WC predicts that MgZnO2 (space group P4/mmm) has a volume per atom of 10 Å³/atom.

LDA predicts that AgBiO₂ (space group R3̄m, no. 166) has a theoretical VBM–CBM gap of 0.0 eV.

PET-OMat-S (machine-learned potential) predicts that GaBP2 (space group P3m1) (remark: without LO-TO splitting) has a top zone-centre optical mode of 685 cm⁻¹.

r2SCAN gives ZrN (zirconium mononitride) (space group Fm3̄m, no. 225) (in the ZrC lattice) an electron-phonon resistivity at 300 K of 23 uOhm cm. As measured, unstrained ZrN (rock-salt, Fm-3m) has a resistivity of 13.6 μΩ cm (bulk, approximate).